First-principles data

Calculations on a Cu–Li defect pair (Cu_Zn–Li_i) in wurtzite ZnO (charge 0, Cs symmetry, local vibrational mode: the 7th highest of 7, mainly a stretch of Zn-Li, in a phonon gap) with r2SCAN (remark: its lab check passed, but had no case like this) yield a harmonic isotope shift for ⁷Li → ⁶Li substitution at the defect Li site of 6.0 cm⁻¹.